According to r2SCAN on HSE06 geometries, a carbon–titanium defect pair (C<sub>O</sub>–Ti<sub>In</sub>) in cubic indium oxide (q = +2, S = 1/2, 6-fold coordinated In site with a mean O–In distance of 2.19 Å, approximate C1 symmetry) has a total spin population on the C atoms of 0.56 electrons, a total spin population on the In atoms of 0.10 electrons, a total spin population on the O atoms of 0.32 electrons and a total spin population on the Ti atoms of 0.02 electrons.

According to transition-state theory on rev-vdW-DF2//r2SCAN+rVV10, the reaction SiH2Cl* → SiH2* + Cl* (decomposition of an adsorbed fragment; the group's Cl moves to a surface Ge atom that is three or more bonds from its site, and its Si atom bonds to a surface Ge atom that is two bonds from its site) at the two atoms of one dimer (Ge-SiH2Cl and Ge-Cl) on otherwise clean Ge(001)-2×1 under +1.5% in-plane strain (2.64 nm² supercell) (remark: r2SCAN+rVV10 missed its lab check on barriers; a state with two lone dangling bonds may have a lower, spin-polarized form; may be too high, as neighbouring dimers tilt alike at a saddle) has a lg(k/s⁻¹) at 300 °C of 3.8, a lg(k/s⁻¹) at 400 °C of 5.0 and a lg(k/s⁻¹) at 500 °C of 5.9.

According to LDA, polar orthorhombic HfO<sub>2</sub> (space group 29) with cation-site Ca at 6.25% and compensating O vacancies on 3.12% of the O sublattice ((111) film, in-plane biaxial strain 0%, a single quasi-random Hf<sub>30</sub>Ca<sub>2</sub>O<sub>62</sub> configuration, best (lowest) unconstrained path found for reversing P in 32 f.u.) (remark: not checked against measurements) has a ferroelectric switching barrier of 27.7 meV per formula unit.

According to HSE06, an O dangling bond singly back-bonded to Ge near the interface of GeO<sub>2</sub> on an Ge(110) substrate (1.8 Å into the amorphous GeO2 from interface 1, total charge 0, reaction: O-H → bare O + H in a nearby bond) (remark: one path at one site in one model; the atom ends bonded to another, not bare; not checked against measurements) has an E<sub>a</sub>,rev of 0.87 eV and a reaction energy of 2.20 eV.

At the PBEsol on r2SCAN geometries level, Sn substituted at the Ta position in non-crystalline Ta<sub>4</sub>N (averaged over the different sites) (remark: not checked against measurements; a learned potential made the glass; other atoms move most in some hops; some hops don't start from their lowest state; some hops differ from the host atom's; only 2 sites gave a value; sites were chosen for an easy hop of the host's atom) shows a vacancy-assisted diffusion activation energy measured from the Ta self-diffusion value (difference of migration barriers, less the binding to the vacancy) of -0.25 eV.

According to r2SCAN + Landauer transport, Al at the Σ5 (210)[001] symmetric tilt grain boundary in bcc W (substituting for W, 1.11 solute atoms per nm²) (remark: this method missed its lab check on pure metals' clean boundaries; may not be converged) has a solute-induced increase in specific grain boundary resistance of 0.14 fΩ m², a resistance–area product (RA) of 1.55 fΩ m², an average probability of electron reflection of 56.9 % and a Landauer conductance per unit area of 0.3669 ×10¹⁵ S/m².

According to HSE06 on r2SCAN geometries, Au_B at the B core of the 30° Shockley partial dislocation in boron arsenide (space group F-43m, #216) (Burgers vector 1/6⟨112⟩, line along ⟨110⟩, glide plane (111), core structure: glide set, with its core atoms paired along the line, one defect per 13.5 Å of line) (remark: the same calculation in r2SCAN missed its lab check in Si) has a dislocation binding energy for a Fermi level 0.12 eV above the valence band maximum, positive if attractive of 2.08 eV and a dislocation binding energy for a Fermi level 1.16 eV above the valence band maximum, positive if attractive of 1.62 eV.

At the HISS level, a V_O–F complex near the o-Hf<sub>0.5</sub>Zr<sub>0.5</sub>O<sub>2</sub>(100)/a-SiO<sub>2</sub> interface (in o-Hf<sub>0.5</sub>Zr<sub>0.5</sub>O<sub>2</sub>, 1.8 Å away from interface 2) (remark: one site in one model; not checked against measurements) shows an E<sub>bind</sub> of F (isolated-atom reference, positive = stable against loss of the atom), same charge +1 with and without the atom of 6.95 eV, a binding energy (positive if bound) relative to a free F atom (Fermi level at the VBM of orthorhombic Hf0.5Zr0.5O2) of 2.54 eV, a binding energy (positive if bound) relative to a free F atom (Fermi level at mid-gap of orthorhombic Hf0.5Zr0.5O2) of 5.76 eV and a binding energy (positive if bound) relative to a free F atom (Fermi level at the CBM of orthorhombic Hf0.5Zr0.5O2) of 3.83 eV.

At the r2SCAN+rVV10 level, the band of the symmetric Si-C stretch of CH3 bonded to Si (mixed with the symmetric Si-O stretch of O bonded to two Si; one mode per cell) at the reacting site before the step O-SiMe3* + AlMe3 → O-AlMe2* + SiMe4 (earlier: SiMe3(NMe2) binds at O-H and loses NMe2 as HNMe2) on α-cristobalite SiO2(101) with 4.9 single silanols per nm² (1.6 nm² cell) shows an average interatomic distance in the bonds that stretch of 1.860 angstrom and an interatomic force constant along the bond axis, from the Cartesian Hessian of 15.3 eV/Å².

According to DD-RSH-CAM, Sc on Al's site in InAlP2 (space group P-4m2) has an only stable charge state of 0.00 e.

At the HSE06 level, H interstitial near the interface of a-SiO<sub>2</sub> and the (-201) face of β-phase Ga<sub>2</sub>O<sub>3</sub> (1.6 Å from interface 2 in a-SiO<sub>2</sub>, bonded to 1 O for q = +1 and to 1 Ga for q = -1) (remark: one site in one model; shallow levels aren't counted; its depth differs with its charge) shows a stable charge state at E<sub>F</sub> = VBM of β-Ga<sub>2</sub>O<sub>3</sub> of 1 e and a ground-state charge q at the n-type limit (E<sub>F</sub> = CBM) of β-Ga<sub>2</sub>O<sub>3</sub> of -1 e.

At the rev-vdW-DF2 level, the reaction Rh(CH3C(O)CHC(CH2)O)(acac)2* → Rh(acac)2* + CH3C(O)CHC(CH2)O* on Rh(111) precovered with 23.5 B per nm² (1.57 nm² cell, acac: acetylacetonate) (remark: this method missed its lab check on clean surfaces' barriers; the layer has a lower arrangement that the search missed; the surface itself rearranges; counts from the reactant's rearranged layer; the search may have missed a lower arrangement of the layer; it binds differently on the clean surface; the clean surface's cell may differ in width) shows a change in transition-state energy from the clean surface, with both energies relative to the gas of -1.41 eV.

At the binary-encounter-Bethe (BEB) theory on G0W0 levels//ωB97X-D3(BJ) level, gaseous HfF3(OH) (name: trifluoro(hydroxo)hafnium) (remark: not checked against measurements) shows a total ionization cross section at an incident electron energy of 15 eV of 0.183 Å², a total ionization cross section at an incident electron energy of 20 eV of 1.76 Å², a total ionization cross section at an incident electron energy of 30 eV of 4.51 Å², a total ionization cross section at an incident electron energy of 50 eV of 7.38 Å², a total ionization cross section at an incident electron energy of 70 eV of 8.61 Å² and a total ionization cross section at an incident electron energy of 100 eV of 9.15 Å².

According to PBEsol ΔSCF on r2SCAN+rVV10 geometries, a surface Hf atom (bonded to 4 O, and to O of the adsorbate; 0.9 Å below the adsorbate-free surface's top heavy atom) beside reacted HCOOH (split into CHO2 (on Hf) and H (on O)) on bare (001) surface of monoclinic HfO<sub>2</sub> (surface concentration Γ = 0.95 nm⁻²) (remark: its lab check passed, but had no case like this; the surface is metastable, as it has a lower form; other products may be lower; less sure for a transition metal in a compound) has a binding energy offset of the hafnium 4f7/2 photoemission peak from the substrate's own peak of 0.15 eV.

At the PBEsol on r2SCAN geometries level, Hf migration by the vacancy mechanism in HfC (space group Fm-3m) (self-diffusion, rich limits set by the pure elements or spontaneous vacancies, ignoring other compounds) (remark: the same calculation in r2SCAN missed its lab check; a lower path may be missing; diffusion in real samples may be far faster) shows an activation energy of diffusion with equilibrium vacancies, Hf-rich of 13.04 eV and an activation energy of diffusion with equilibrium vacancies, C-rich of 11.83 eV.

At the HSE06 level, a sulfur–zinc defect pair (S<sub>O</sub>–Zn<sub>Ga</sub>) in monoclinic gallium oxide (ground-state configuration in each charge state) (remark: its two charges lie on unlike sites or axes; not checked against measurements) shows a transition level (+3/+1) above E<sub>v</sub> of 1.74 eV, a pressure dependence of the (+3/+1) level above E<sub>V</sub>, d(E<sub>T</sub> − E<sub>V</sub>)/dP of -23 meV/GPa and a pressure coefficient of E<sub>C</sub> − ε(+3/+1) of 70 meV/GPa.

According to r2SCAN, an O vacancy near the interface of SiO2 on 4H-SiC(11-20) (3.2 Å into the amorphous SiO2 from interface 1, total charge 0, reaction: Si-Si + H2 → Si-H + H-Si) (remark: one path at one site in one model; may include a change elsewhere in the stack; only H's modes are counted; not checked against measurements) has a zero-point energy correction to the forward activation energy, with hydrogen of 0.039 eV, a change in forward barrier height due to zero-point energy, deuterated of 0.027 eV, a ZPE(transition state) − ZPE(final state) for hydrogen of -0.095 eV, a change in reverse barrier height due to zero-point energy, D case of -0.067 eV, a ZPE(final state) − ZPE(initial state), H isotope of 0.133 eV and a reaction ZPE change, products minus reactants, with D of 0.094 eV.

At the rev-vdW-DF2 level, a bilayer of WSiGeN4 (N-Si-N-W-N-Ge-N from the bottom) on WSi2N4 midway between AbBcBbA BcCaCcB and AbBcBbA CaAbAaC stacking (bottom-up stacking notation, uppercase anions, strained into a commensurate 1×1 cell) (remark: not checked against measurements) shows an energy vs. the AbBcBbA BcCaCcB stacking of 12.42 meV per unit cell, an interlayer spacing d (between the facing atomic planes) of 3.085 angstrom and an electrostatic potential offset between vacuum plateaus (top minus bottom) of -545.0 mV.

According to r2SCAN with half a core hole, an O atom (neighbours Ga at 1.82 Å (which has 4 O), Ga at 1.87 Å (4 O), Ga at 2.06 Å (5 O)) in Ga-Zn-O in the amorphous phase (Ga:Zn at. ratio 5:1) (quenched sample no. 3, free of defects, convolved with a 1 eV broadening function, energies calibrated on the observed peak of ZnO) (remark: not checked against measurements; a learned potential made the glass) has a maximum cross-section σ<sub>max</sub> of the 1st of 3 O K-edge absorption peaks of 1.00 Mb, an O K-edge absorption cross section at the 2nd of 3 peaks of 1.17 Mb and an oxygen K-edge X-ray absorption cross section at peak 3 of 3 of 0.76 Mb.

At the r2SCAN+rVV10 level, the etch step *Zr + *OH + HF(g) + NH3(g) → *Zr-F + H2O(g) + NH3(g) (HF turning OH into H2O, with NH3 as the proton's relay) on monoclinic ZrO<sub>2</sub>(-111) hydroxylated with 2.3 terminal and 2.3 bridging OH plus 2.3 H<sub>2</sub>O per nm² (cell area 1.33 nm²) shows a position of the slab's highest filled level prior to reaction, with the vacuum level set to zero of -6.65 eV, an E<sub>LUMO</sub> (slab, before reaction, vs. vacuum) of -2.17 eV, a position of the slab's highest occupied electronic level after the step and loss of any gaseous product (vacuum level set to zero) of -6.59 eV and a bottom of the slab's unoccupied states relative to vacuum at the end of the step, with any evolved gas removed of -2.15 eV.

According to LAK with a full core hole on r2SCAN geometries, an O atom (neighbours Ga at 1.90 Å (which has 4 O), Zn at 1.93 Å (3 O), Zn at 2.14 Å (4 O), In at 2.19 Å (5 O)) in amorphous InGaZnO<sub>4</sub> (a-InGaZnO<sub>4</sub>) (quenched sample no. 1, free of defects, convolved with a 1 eV broadening function, energies calibrated on the observed peak of ZnO) (remark: such values missed their lab check; a learned potential made the glass) has an O K-edge onset energy (σ = 0.25 Mb) of 532.45 eV, a spectral centroid E<sub>c</sub> of the oxygen K-edge absorption in the range 528 to 548 eV of 538.59 eV, an energy position of peak 1 of 3 in the O K-edge X-ray absorption near-edge structure of 534.4 eV, an O K-edge XAS peak position (peak 2 of 3) of 541.2 eV and an O K-edge photoabsorption peak location (no. 3 of 3) of 544.3 eV.

According to PBEsol ΔSCF on r2SCAN+rVV10 geometries, a C atom (in C2H6N; bonded to 3 H and N; one of 2 alike) of reacted HfCp(NMe2)3 (split into C9H17FHfN2 (with F from the slab, with no bond to the surface) and C2H6N (on Si)) on Si(100)-(2×1):F with F–Si–Si–F dimers (surface concentration Γ = 0.85 nm⁻²) (remark: not checked against measurements; other products may be lower) has a C 1s CLS (reference: C bonded to 3 H and 1 N in CpHf(NMe2)3 gas) of 0.33 eV.

According to RPBE//r2SCAN+rVV10, the reaction P (adatom) + Sb (top layer) → P (top layer) + Sb (adatom) (incorporation of an adatom) on GaSb(110) clean surface (1.58 nm² supercell) (remark: not checked against measurements; includes a rearrangement of the surface) has an incorporation energy (negative if favorable) of -0.27 eV.

According to HSE06, a nickel-for-boron substitution (Ni<sub>B</sub>) in c-boron nitride (charge +1, spin 1, about Cs symmetry, nucleus: N with 3 B at 1.55 to 1.56 Å and 1 Ni at 1.77 Å, 1.77 Å from the atom with the most spin) has an isotropic ¹⁴N hfcc of 0.90 MHz, a ¹⁴N dipolar HFCC A<sub>dip</sub> (A∥ = A<sub>iso</sub> + 2A_dip) of -3.40 MHz, a ¹⁴N nuclear quadrupole coupling constant of 3.26 MHz, an EFG asymmetry (V<sub>xx</sub> − V<sub>yy</sub>)/V<sub>zz</sub> of 0.01, a Voronoi atomic spin population ρ of -0.090 electrons and a spin-up minus spin-down s occupation in the atom's PAW sphere of -0.001 electrons.